Simulation summary

Q: What does RPBE give for an interstitial H atom complexed with Ti on the Mo site in 2H-molybdenum disulphide (P6_3/mmc) (2H, expt. lattice constants, q = -1, Cs defect symmetry) (remark: the structure may be metastable in r2SCAN)?
A: The bond length H-S (at the defect) is 1.363 Å.

Q: What does r2SCAN give for an interstitial H atom complexed with a substitutional S dopant in cubic diamond (carbon) (charge state -1, Cs symmetry)?
A: The bond length H-S (at the defect) is 1.276 Å and the net spin moment is 0 μB.